Relaxed structures from a DFT study of S on Sb's site at the Sb core of the 30° Shockley partial in GaSb (F-43m)

They can include metastable forms and reference structures, such as a clean host or a free molecule. Learned potentials proposed many of the starting structures, and made any amorphous part.

The defect in the dipole's cell (Ga288SSb287), relaxed in r2SCAN:
576
Lattice="23.1983 -21.2788 1.0439 21.9976 21.2788 -0.9209 0 0 17.3492" pbc="T T T"
Sb 13.515 10.169 -0.39
Ga 16.038 11.046 -0.251
Ga 31.078 11.096 -0.303
Sb 18.592 6.627 -0.202
Sb 26.129 6.63 -0.165
Ga 21.104 7.507 -0.164
Ga 28.624 7.517 -0.219
Sb 21.085 10.165 -0.178
Sb 28.596 10.173 -0.223
Ga 23.593 11.05 -0.171
Sb 16.071 13.712 -0.219
Ga 26.108 14.601 -0.162
Ga 18.643 3.97 -0.128
Ga 26.198 3.975 -0.106
Sb 23.605 13.709 -0.132
Ga 18.593 14.592 -0.145
Sb 18.664 17.252 -0.053
Sb 26.15 17.256 -0.084
Ga 23.822 0.431 0.048
Ga 21.187 18.151 -0.028
Sb 13.848 -0.468 0.094
Ga 16.334 0.419 0.09
Ga 13.995 -3.109 0.297
Ga 29.066 -3.097 0.263
Sb 31.694 -7.506 0.432
Sb 34.229 -3.879 0.433
Ga 34.212 -6.567 0.534
Sb 11.535 -4.032 0.541
Ga 11.579 -6.67 0.564
Sb 9.083 -7.546 0.652
Ga 6.646 -3.114 0.756
Ga 36.775 -3.038 0.93
Sb 6.843 -0.455 0.912
Ga 4.372 0.451 1.077
Sb 44.605 -0.46 1.184
Ga 42.128 0.446 1.251
Sb 4.595 3.109 1.309
Sb 36.939 -0.393 1.414
Ga 7.153 3.954 1.38
Sb 7.194 6.624 1.485
Ga 37.318 4.059 1.625
Sb 37.355 6.699 1.664
Ga 9.724 7.49 1.678
Ga 12.256 11.092 1.749
Sb 12.251 2.946 1.809
Sb 34.833 3.221 1.829
Ga 32.36 7.573 1.802
Sb 32.341 10.213 1.831
Ga 14.791 3.885 1.935
Sb 14.772 6.571 1.856
Sb 29.886 6.64 1.938
Ga 17.294 7.478 1.95
Sb 17.296 10.149 1.93
Ga 29.946 3.983 2.006
Sb 22.372 6.627 2.011
Ga 24.875 7.513 2.004
Sb 24.851 10.171 1.993
Ga 19.813 11.037 1.986
Ga 27.351 11.063 1.954
Sb 19.838 13.701 2.026
Sb 27.357 13.721 1.992
Ga 22.351 14.591 2.044
Sb 32.522 -0.436 2.13
Sb 19.931 3.088 2.059
Sb 27.461 3.09 2.064
Ga 22.434 3.97 2.073
Sb 22.411 17.251 2.134
Ga 24.922 18.15 2.11
Sb 25.127 -0.455 2.207
Ga 12.41 0.283 2.245
Ga 20.078 0.437 2.231
Ga 27.62 0.435 2.166
Ga 22.774 -17.269 2.349
Sb 17.59 -0.454 2.273
Sb 20.269 -18.167 2.385
Sb 22.839 -14.613 2.433
Ga 25.352 -13.729 2.442
Ga 22.831 -6.642 2.439
Sb 22.768 -3.987 2.366
Ga 17.734 -3.106 2.391
Ga 25.271 -3.108 2.372
Ga 17.851 -13.706 2.498
Sb 17.855 -11.056 2.524
Sb 25.374 -11.07 2.474
Ga 20.354 -10.176 2.475
Ga 27.89 -10.193 2.519
Sb 20.329 -7.522 2.456
Sb 27.881 -7.532 2.492
Ga 15.311 -6.646 2.536
Sb 15.248 -3.994 2.469
Sb 30.354 -3.981 2.475
Ga 32.863 -3.055 2.529
Ga 30.396 -6.642 2.573
Sb 32.944 -11.105 2.68
Ga 12.847 -10.201 2.66
Sb 12.829 -7.558 2.695
Sb 35.478 -7.505 2.738
Ga 10.323 -3.054 2.739
Ga 34.811 0.707 2.664
Ga 7.856 -6.657 2.84
Sb 7.853 -3.999 2.911
Ga 38.01 -6.657 2.981
Sb 38.067 -3.994 3.073
S 10.374 -0.706 3.117
Ga 8.241 0.332 3.075
Ga 40.616 -3.128 3.166
Sb 3.083 -0.46 3.205
Ga 0.605 0.453 3.276
Sb 40.893 -0.473 3.404
Ga 38.425 0.394 3.513
Sb 8.46 2.999 3.533
Sb 38.541 3.086 3.738
Ga 10.992 3.88 3.918
Sb 10.992 6.568 3.884
Ga 36.111 7.569 3.85
Sb 13.516 10.169 3.944
Ga 33.627 4.174 3.989
Sb 33.59 6.782 3.983
Ga 13.51 7.487 3.997
Ga 31.091 11.06 4.026
Sb 16.129 3.065 4.147
Sb 18.585 6.618 4.134
Ga 28.632 7.52 4.112
Sb 28.597 10.171 4.111
Ga 16.036 11.053 4.086
Sb 16.06 13.722 4.12
Sb 31.208 3.093 4.158
Ga 18.643 3.96 4.204
Ga 26.199 3.969 4.228
Sb 26.137 6.626 4.169
Ga 21.098 7.501 4.17
Sb 21.081 10.16 4.156
Ga 23.589 11.047 4.164
Sb 23.603 13.705 4.202
Ga 18.584 14.593 4.197
Ga 26.107 14.595 4.175
Ga 31.278 0.411 4.308
Sb 23.707 3.086 4.251
Sb 18.643 17.254 4.296
Sb 26.147 17.252 4.26
Ga 21.164 18.151 4.314
Sb 21.383 -0.452 4.386
Sb 28.807 -0.455 4.388
Ga 16.259 0.418 4.404
Ga 23.871 0.433 4.367
Sb 24.009 -18.162 4.512
Ga 26.534 -17.268 4.521
Ga 21.503 -3.105 4.524
Sb 13.755 -0.498 4.482
Ga 19.024 -17.272 4.571
Sb 19.087 -14.615 4.648
Sb 26.603 -14.61 4.613
Ga 21.587 -13.726 4.609
Sb 21.603 -11.068 4.641
Ga 24.11 -10.186 4.638
Sb 24.091 -7.529 4.617
Ga 26.602 -6.653 4.644
Ga 19.076 -6.644 4.627
Sb 19.012 -3.992 4.554
Sb 26.544 -3.997 4.564
Ga 29.051 -3.101 4.606
Ga 29.13 -13.736 4.678
Sb 29.161 -11.069 4.702
Ga 16.605 -10.177 4.702
Sb 16.582 -7.529 4.687
Ga 14.004 -3.134 4.656
Sb 14.116 -11.076 4.796
Ga 31.686 -10.184 4.821
Sb 31.699 -7.505 4.767
Sb 34.247 -3.881 4.767
Ga 11.559 -6.669 4.866
Ga 34.22 -6.569 4.867
Sb 11.529 -4.014 4.886
Sb 9.076 -7.572 4.987
Ga 6.649 -3.128 5.128
Ga 36.817 -3.081 5.246
Sb 6.876 -0.469 5.243
Ga 34.897 0.701 5.178
Ga 4.391 0.454 5.351
Sb 44.527 -0.458 5.547
Ga 42.045 0.447 5.635
Sb 4.594 3.108 5.636
Sb 37.182 -0.462 5.697
Ga 7.152 3.944 5.684
Sb 7.196 6.619 5.797
Ga 37.344 4.063 5.919
Sb 37.364 6.7 5.996
Ga 9.722 7.49 6.014
Sb 34.873 3.2 6.079
Ga 12.255 11.091 6.085
Sb 12.316 3.009 6.172
Sb 14.794 6.608 6.198
Ga 32.354 7.578 6.187
Sb 32.34 10.213 6.19
Ga 14.837 3.938 6.283
Ga 29.937 3.986 6.305
Sb 22.37 6.622 6.345
Sb 29.879 6.641 6.277
Ga 17.313 7.498 6.288
Ga 24.872 7.501 6.336
Sb 17.305 10.162 6.264
Sb 24.838 10.155 6.329
Ga 19.821 11.042 6.322
Ga 27.338 11.033 6.292
Sb 27.327 13.683 6.332
Sb 32.744 -0.379 6.412
Sb 19.936 3.087 6.391
Sb 27.454 3.088 6.405
Ga 22.437 3.966 6.408
Sb 19.843 13.702 6.359
Ga 22.354 14.592 6.378
Ga 24.911 18.157 6.443
Sb 17.627 -0.461 6.542
Ga 20.108 0.436 6.526
Ga 27.574 0.434 6.547
Sb 22.407 17.251 6.465
Sb 25.096 -0.458 6.57
Sb 20.251 -18.166 6.729
Ga 22.761 -17.267 6.69
Sb 22.766 -3.99 6.708
Ga 17.757 -3.111 6.718
Ga 25.267 -3.111 6.711
Ga 12.564 0.391 6.708
Sb 22.831 -14.61 6.773
Ga 17.857 -13.704 6.83
Ga 25.344 -13.721 6.78
Sb 25.373 -11.062 6.811
Ga 20.355 -10.177 6.815
Sb 20.329 -7.524 6.799
Sb 27.889 -7.52 6.829
Ga 22.83 -6.645 6.78
Sb 15.281 -4.02 6.802
Sb 30.376 -3.958 6.806
Sb 17.857 -11.056 6.862
Ga 27.892 -10.183 6.858
Ga 15.326 -6.67 6.865
Ga 30.408 -6.624 6.906
Ga 32.892 -3.016 6.851
Sb 32.942 -11.106 7.016
Ga 12.854 -10.227 6.974
Sb 12.846 -7.591 6.978
Sb 35.472 -7.506 7.078
Ga 10.316 -3.269 7.143
Ga 7.822 -6.723 7.178
Ga 38.001 -6.654 7.331
Sb 7.821 -4.086 7.266
Sb 38.046 -3.988 7.439
Ga 40.588 -3.116 7.516
Sb 3.096 -0.453 7.496
Ga 7.936 0.467 7.506
Ga 0.625 0.455 7.573
Sb 10.291 -0.676 7.732
Sb 40.769 -0.451 7.796
Ga 38.281 0.487 7.948
Sb 8.397 3.079 7.891
Sb 38.509 3.148 8.092
Sb 10.984 6.575 8.224
Ga 36.112 7.562 8.189
Ga 10.982 3.886 8.259
Ga 33.641 4.01 8.302
Sb 33.625 6.667 8.31
Ga 13.507 7.496 8.336
Sb 13.515 10.175 8.282
Ga 16.04 11.049 8.422
Ga 31.076 11.067 8.367
Sb 16.166 3.082 8.486
Sb 31.174 3.121 8.486
Ga 18.667 3.978 8.542
Sb 18.601 6.634 8.472
Sb 26.126 6.624 8.509
Ga 21.111 7.509 8.508
Ga 28.622 7.505 8.454
Sb 21.084 10.166 8.495
Sb 28.592 10.157 8.45
Ga 23.59 11.046 8.502
Sb 16.069 13.715 8.454
Sb 23.593 13.703 8.542
Ga 18.591 14.593 8.529
Ga 26.094 14.589 8.513
Ga 31.403 0.477 8.557
Sb 23.703 3.083 8.591
Ga 26.197 3.97 8.567
Sb 26.122 17.245 8.593
Sb 18.655 17.253 8.621
Ga 21.175 18.152 8.649
Sb 21.341 -0.453 8.733
Sb 28.908 -0.446 8.69
Ga 16.456 0.442 8.722
Ga 23.828 0.429 8.718
Sb 24.012 -18.161 8.842
Sb 14.013 -0.487 8.78
Ga 19.017 -17.266 8.917
Ga 26.534 -17.264 8.853
Sb 26.603 -14.608 8.944
Sb 19.008 -3.992 8.898
Sb 26.553 -3.986 8.9
Ga 21.499 -3.106 8.864
Ga 29.065 -3.097 8.938
Sb 19.079 -14.608 8.991
Ga 21.583 -13.723 8.95
Ga 29.134 -13.748 9.004
Sb 21.604 -11.065 8.981
Sb 29.162 -11.077 9.034
Ga 16.598 -10.19 9.043
Ga 24.111 -10.182 8.977
Sb 16.574 -7.54 9.033
Sb 24.097 -7.524 8.956
Ga 19.067 -6.646 8.967
Ga 26.609 -6.645 8.981
Ga 14.04 -3.148 8.975
Sb 14.1 -11.071 9.143
Sb 31.693 -7.503 9.105
Sb 34.229 -3.878 9.108
Ga 31.683 -10.182 9.155
Ga 11.614 -6.825 9.19
Ga 34.212 -6.566 9.207
Sb 11.629 -4.214 9.19
Sb 9.081 -7.581 9.322
Ga 6.612 -3.132 9.45
Ga 36.776 -3.037 9.605
Sb 6.653 -0.456 9.616
Ga 4.218 0.478 9.73
Sb 44.585 -0.459 9.861
Ga 42.114 0.447 9.927
Sb 4.571 3.121 9.982
Sb 36.944 -0.392 10.091
Ga 7.13 3.983 10.053
Sb 7.183 6.647 10.151
Ga 37.317 4.063 10.307
Sb 37.352 6.704 10.35
Ga 9.719 7.502 10.354
Ga 12.257 11.096 10.423
Sb 12.359 3.046 10.49
Sb 34.833 3.222 10.507
Sb 14.81 6.633 10.53
Ga 32.36 7.568 10.479
Sb 32.342 10.206 10.508
Ga 14.866 3.972 10.614
Sb 29.885 6.637 10.614
Ga 17.326 7.515 10.625
Sb 17.31 10.175 10.605
Ga 27.341 11.041 10.627
Sb 10.371 -0.675 10.665
Sb 19.94 3.09 10.735
Sb 27.458 3.088 10.74
Ga 22.44 3.971 10.748
Ga 29.945 3.981 10.682
Sb 22.372 6.626 10.686
Ga 24.873 7.505 10.679
Sb 24.843 10.16 10.668
Ga 19.825 11.052 10.661
Sb 19.841 13.711 10.702
Sb 27.336 13.692 10.662
Ga 22.351 14.596 10.721
Sb 32.524 -0.435 10.806
Ga 27.614 0.434 10.843
Sb 22.402 17.254 10.81
Ga 24.908 18.152 10.786
Sb 17.629 -0.453 10.942
Sb 25.12 -0.454 10.887
Ga 12.745 0.435 10.888
Ga 20.106 0.44 10.902
Ga 22.765 -17.266 11.023
Sb 22.768 -3.987 11.046
Ga 25.271 -3.108 11.049
Sb 20.262 -18.166 11.06
Sb 22.835 -14.61 11.108
Ga 25.347 -13.725 11.117
Sb 25.371 -11.067 11.148
Sb 20.328 -7.522 11.137
Ga 22.831 -6.642 11.117
Sb 15.28 -4.013 11.149
Ga 17.757 -3.107 11.064
Ga 17.85 -13.707 11.177
Sb 17.853 -11.057 11.205
Ga 20.353 -10.176 11.154
Ga 27.889 -10.191 11.191
Sb 27.88 -7.53 11.166
Ga 15.32 -6.664 11.208
Ga 30.395 -6.64 11.248
Sb 30.353 -3.979 11.15
Ga 32.863 -3.054 11.204
Ga 12.853 -10.22 11.343
Ga 10.345 -3.259 11.292
Ga 34.814 0.708 11.34
Sb 32.942 -11.097 11.352
Sb 12.841 -7.583 11.378
Sb 35.479 -7.502 11.412
Ga 7.832 -6.708 11.507
Sb 7.847 -4.068 11.564
Ga 38.011 -6.655 11.656
Sb 38.067 -3.992 11.749
Ga 8.118 0.444 11.67
Ga 40.616 -3.127 11.844
Sb 3.039 -0.458 11.895
Ga 0.572 0.455 11.961
Sb 40.898 -0.472 12.089
Ga 38.428 0.393 12.194
Sb 8.441 3.064 12.202
Sb 38.542 3.086 12.416
Ga 36.107 7.583 12.539
Ga 11.007 3.895 12.587
Sb 10.994 6.582 12.552
Sb 13.518 10.181 12.62
Ga 33.627 4.177 12.667
Sb 33.589 6.785 12.663
Ga 13.515 7.501 12.673
Ga 31.095 11.066 12.701
Sb 16.151 3.091 12.827
Sb 31.208 3.095 12.835
Sb 18.598 6.632 12.811
Sb 26.138 6.627 12.846
Ga 21.107 7.509 12.847
Ga 28.632 7.522 12.789
Sb 21.087 10.167 12.832
Sb 28.599 10.174 12.786
Ga 16.04 11.061 12.762
Ga 23.594 11.051 12.84
Sb 16.063 13.728 12.797
Ga 26.111 14.598 12.848
Sb 23.706 3.087 12.93
Ga 18.66 3.974 12.882
Ga 26.198 3.97 12.905
Sb 23.607 13.709 12.877
Ga 18.588 14.598 12.875
Sb 26.161 17.255 12.921
Ga 31.277 0.412 12.984
Sb 18.647 17.257 12.975
Ga 21.168 18.154 12.996
Sb 13.848 -0.474 13.13
Sb 28.806 -0.454 13.065
Sb 21.372 -0.449 13.078
Ga 16.325 0.444 13.076
Ga 23.862 0.434 13.051
Sb 23.999 -18.161 13.185
Ga 26.522 -17.263 13.2
Sb 19.01 -3.987 13.241
Sb 26.544 -3.997 13.241
Ga 21.502 -3.102 13.204
Ga 19.025 -17.272 13.25
Sb 19.087 -14.614 13.327
Sb 26.599 -14.606 13.289
Ga 21.588 -13.726 13.288
Sb 21.603 -11.068 13.319
Ga 24.111 -10.186 13.316
Sb 24.091 -7.528 13.295
Ga 26.603 -6.655 13.321
Ga 19.071 -6.641 13.307
Ga 14.007 -3.125 13.299
Ga 29.05 -3.101 13.282
Ga 29.124 -13.726 13.353
Sb 29.159 -11.062 13.375
Ga 16.602 -10.174 13.384
Sb 16.576 -7.526 13.375
Sb 31.7 -7.503 13.442
Sb 34.248 -3.881 13.443
Sb 14.108 -11.057 13.499
Ga 31.686 -10.181 13.497
Ga 11.559 -6.64 13.528
Ga 34.221 -6.568 13.543
Sb 11.525 -3.983 13.529
Sb 9.082 -7.567 13.658
Ga 6.67 -3.136 13.775
Ga 36.817 -3.082 13.922
Sb 6.9 -0.475 13.868
Ga 34.898 0.701 13.855
Ga 4.416 0.449 14.005
Sb 44.539 -0.458 14.248
Ga 42.054 0.445 14.325
Sb 4.596 3.107 14.301
Sb 37.181 -0.464 14.374
Ga 7.14 3.975 14.363
Sb 7.194 6.64 14.473
Ga 37.344 4.064 14.597
Sb 37.365 6.702 14.675
Ga 9.726 7.493 14.69
Sb 12.328 3.033 14.823
Sb 34.874 3.2 14.755
Ga 12.256 11.093 14.763
Sb 14.802 6.623 14.872
Ga 32.354 7.59 14.865
Sb 17.31 10.171 14.94
Sb 32.338 10.229 14.871
Ga 14.837 3.957 14.955
Ga 29.938 3.991 14.982
Sb 22.371 6.625 15.023
Sb 29.881 6.649 14.954
Ga 17.318 7.509 14.962
Ga 24.874 7.507 15.013
Sb 24.844 10.163 15.005
Ga 19.827 11.049 14.998
Ga 27.344 11.048 14.967
Sb 19.852 13.709 15.036
Sb 27.342 13.7 15.004
Sb 32.745 -0.379 15.087
Sb 19.933 3.09 15.075
Sb 27.455 3.092 15.081
Ga 22.435 3.969 15.088
Ga 22.364 14.599 15.055
Sb 22.428 17.258 15.139
Ga 24.939 18.163 15.113
Sb 25.093 -0.457 15.249
Ga 12.478 0.393 15.224
Ga 20.082 0.437 15.223
Ga 27.572 0.436 15.224
Sb 17.591 -0.448 15.261
Sb 20.255 -18.166 15.406
Ga 22.764 -17.269 15.371
Sb 22.763 -3.988 15.387
Ga 17.736 -3.1 15.394
Ga 25.266 -3.11 15.389
Sb 22.835 -14.612 15.451
Ga 17.858 -13.702 15.508
Ga 25.348 -13.723 15.461
Sb 17.856 -11.052 15.542
Sb 25.375 -11.064 15.488
Ga 20.355 -10.175 15.492
Ga 27.894 -10.186 15.537
Sb 20.327 -7.521 15.477
Sb 27.891 -7.522 15.505
Ga 15.307 -6.645 15.542
Ga 22.828 -6.643 15.457
Sb 15.253 -3.996 15.479
Sb 30.377 -3.958 15.482
Ga 32.892 -3.016 15.526
Ga 30.409 -6.625 15.582
Sb 32.944 -11.103 15.691
Ga 12.836 -10.163 15.669
Sb 12.809 -7.512 15.691
Ga 10.313 -3.084 15.745
Sb 35.474 -7.505 15.755
Ga 7.837 -6.688 15.846
Sb 7.862 -4.051 15.92
Ga 38.003 -6.654 16.008
Sb 38.048 -3.988 16.116
Ga 8.098 0.437 16.08
Ga 40.591 -3.117 16.194
Sb 3.174 -0.45 16.19
Ga 0.683 0.448 16.263
Sb 10.429 -0.585 16.487
Sb 40.771 -0.453 16.478
Sb 8.384 3.068 16.541
Ga 38.283 0.484 16.625
Sb 38.513 3.144 16.765
Ga 10.951 3.867 16.908
Sb 10.984 6.561 16.895
Ga 36.109 7.574 16.861
Ga 33.642 4.013 16.976
Sb 33.625 6.671 16.984
Ga 13.501 7.486 17.012
Ga 31.404 0.478 17.23
Sb 16.14 3.066 17.161
Sb 31.175 3.122 17.16
Sb 23.704 3.086 17.268
Sb 21.332 -0.451 17.416
Sb 28.911 -0.446 17.362
Sb 24.026 -18.165 17.519
Ga 26.549 -17.275 17.53
Ga 21.488 -3.104 17.54
Ga 19.021 -17.268 17.593
Sb 26.611 -14.616 17.622
Ga 21.586 -13.724 17.626
Sb 24.099 -7.525 17.63
Ga 19.058 -6.64 17.641
Sb 18.992 -3.985 17.573
Sb 26.555 -3.987 17.575
Sb 19.083 -14.61 17.665
Ga 29.141 -13.753 17.691
Sb 21.607 -11.066 17.655
Sb 29.165 -11.081 17.715
Ga 16.593 -10.177 17.718
Ga 24.113 -10.183 17.653
Sb 16.562 -7.525 17.706
Ga 26.61 -6.646 17.656
Sb 14.094 -11.055 17.813
Ga 31.685 -10.185 17.833
